Calculated properties

Compound; Case; Theory; Remark; Surface-normal component of the infrared intensity per cell [km/mol]
α-cristobalite SiO2(101) with 4.9 single silanols per nm²; "band of the antisymmetric Ru-C stretch of CH bonded to two C and Ru (mixed with the skeletal bend at CH bonded to two C and Ru; one mode per cell) at the reacting site after the step O-H* + Ru(EtCp)(dmpd) → O-Ru(EtCp)* + Hdmpd (dmpd = 2,4-dimethylpentadienyl), 1.6 nm² cell"; PBEsol; "not checked against measurements; the product may have lower forms"; 1.4